| Compound | Symmetry | Theory | Remark | Energy of mixing from InYGa and InLaGa in the P-62m structure [meV/atom] |
|---|---|---|---|---|
| In3LaY2Ga3 | Amm2, #38 | SCAN | doubtful: it includes the strain energy of another functional's geometry | 6.423 |